Q: What does DFT (PBEsol) give for Ga7P4As2Sb (Cm) (remark: doubtful)?
A: The effective mass of electrons is 0.07 m₀.

Task: estimate the PBE+D3(BJ) result for LiAuClI (Pmm2).
Answer: effective mass of electrons 0.28 m₀